According to DD-PBE0 on HSE06 geometries, the Va_In–Hᵢ complex in bixbyite indium(III) oxide [Ia3̄] (charge -1, spin 1/2, on the In site with 6 O at a mean 2.19 Å, about C1 symmetry, nucleus: In with 6 O at 2.13 to 2.26 Å, 4.77 Å from the atom with the most spin) (remark: this charge is never the stable one; the isotropic part lacks core polarization) has an indium-115 isotropic HFC constant of -26.0 MHz and an anisotropic ¹¹⁵In hyperfine interaction constant b (A∥ = a + 2b) of 1.53 MHz.